Calculated properties

intermediate in the aqueous cleavage of the Si-O bond of Si(OH)3-OSi(OH)F2 (a cluster model of SiO2) by water, 3 further explicit waters, in pure water, associative path; at this point: adduct by B3LYP-D4/C-PCM → Si-O bond distance (bond to the leaving group) 1.788 Å
third intermediate in the aqueous cleavage of the Si-O bond of SiF3-OSi(OH)3 (a cluster model of SiO2) by HF with H3PO4, 3 further explicit waters, etchant at 1 mol/L, its parts already together, associative path; at this point: adduct by B3LYP-D4/C-PCM → Si-O bond distance (bond to the leaving group) 1.884 Å
fourth transition state in the aqueous cleavage of the Si-O bond of SiF3-OSiH3 (a cluster model of SiO2) by HF, 3 further explicit waters, etchant at 1 mol/L, associative path; at this point: Si-O breaks and H transfer by B3LYP-D4/C-PCM → Si-O bond distance (bond to the leaving group) 3.042 Å, magnitude of the imaginary vibrational frequency 70 cm^-1
the first transition state in the aqueous cleavage of the Si-O bond of Si(OSiH3)(OH)F-OSiH3 (a cluster model of SiO2) by water, 3 further explicit waters, in pure water, associative path; at this point: Si-O forms by B3LYP-D4/C-PCM → Si-O bond distance (bond to the leaving group) 1.633 Å, magnitude of the imaginary vibrational frequency 105 cm^-1, interatomic distance r(Si-O) for the developing bond 2.230 Å, ∠(incoming group···central atom–leaving group) 83 deg
second transition state in the aqueous cleavage of the Si-O bond of Si(CH3)2-O in the ring Si(CH3)2O(SiH2O)2 (a cluster model of a low-k organosilicate) by F⁻, 3 further explicit waters, etchant at 1 mol/L, associative path; at this point: Si-O breaks by B3LYP-D4/C-PCM → Si-O bond distance (bond to the leaving group) 2.149 Å, magnitude of the imaginary vibrational frequency 76 cm^-1
second transition state in the aqueous cleavage of the Si-O bond of SiF2-O in the ring SiF2O(SiH2O)3 (a cluster model of SiO2) by F⁻, 3 further explicit waters, etchant at 1 mol/L, associative path; at this point: Si-O forms by B3LYP-D4/C-PCM → Si-O bond distance (bond to the leaving group) 1.699 Å, magnitude of the imaginary vibrational frequency 72 cm^-1, interatomic distance r(Si-O) for the developing bond 2.855 Å, ∠(incoming group···central atom–leaving group) 76 deg
first transition state in the aqueous cleavage of the Si-O bond of SiF-O at a corner of the cage Si4O6, whose other corners bear H (a cluster model of SiO2) by water, 3 further explicit waters, in pure water, associative path; at this point: Si-O forms by B3LYP-D4/C-PCM → Si-O bond distance (bond to the leaving group) 1.644 Å, magnitude of the imaginary vibrational frequency 71 cm^-1, interatomic distance r(Si-O) for the developing bond 2.552 Å, ∠(incoming group···central atom–leaving group) 77 deg
third intermediate in the aqueous cleavage of the Si-O bond of Si(OH)F2-OSiH3 (a cluster model of SiO2) by HF2⁻, 3 further explicit waters, etchant at 1 mol/L, associative path; at this point: adduct by B3LYP-D4/C-PCM → Si-O bond distance (bond to the leaving group) 1.935 Å